Computed values

Compound; Symmetry; Case; Functional; Result
Ta3AuC2Sb; P2_1/m, #11; -; DFT (PBEsol); volume 14.9 Å³/atom
W3Te2Se4; Cmcm, #63; -; the study of doping limits (r2SCAN+rVV10, against HSE06's band edges); n-type doping limit below the conduction-band bottom -1.10 eV
Zr3Sn; Cmcm, #63; spin-unpolarized; r2SCAN meta-GGA; "density 7.16 g/cm³; cohesive energy 5.45 eV/atom; states at Fermi level 0.884 per eV per atom"
UHf3C4 (001); P4/nmm, #129; -; RPBE; adsorption energy of N by RPBE -1.27 eV
MgNi2P2; I4/mmm, #139; -; r2SCAN meta-GGA; calculated band gap 0.00 eV
PdCu4AgAu6; Pmmm; (001) surface; r2SCAN meta-GGA; surface energy 0.98 J/m2
NaGe10MoTe8Se4; P3m1, #156; -; r2SCAN+rVV10; "shear modulus 25 GPa; Young's modulus 61 GPa"
NaIn7Sb7; P-3m1; -; r2SCAN+rVV10; net magnetic moment 0.00 μB/atom
Mg2Sc3Hf3N8 (001); C2/m, #12; -; r2SCAN meta-GGA; surface energy 1.42 J/m2
K2PdTe2; Immm, #71; -; a fit to the RPA's screening (on r2SCAN's bands); inverse range of the screening 1.14 Å⁻¹
HgMnTeO6; P-31c; -; r2SCAN+U; volume 12.3 Å³/atom
CsMgSiTe3; P21/c; -; r2SCAN+rVV10; formation energy -0.81 eV/atom
Pt2PdSn; P4/mmm; -; r2SCAN meta-GGA; net magnetic moment 0.00 μB/atom
LaB9; P-3m1, #164; -; r2SCAN+rVV10; "density 3.66 g/cm³; energy above competing phases 38 meV/atom; cohesive energy 6.50 eV/atom; states at Fermi level 0.07 per eV per atom"
Sc3WRu4; Im-3m; -; r2SCAN meta-GGA; formation energy -0.52 eV/atom
Ti5Ta4Sn4C6; P3m1, #156; -; DFT (PBEsol); volume 14.1 Å³/atom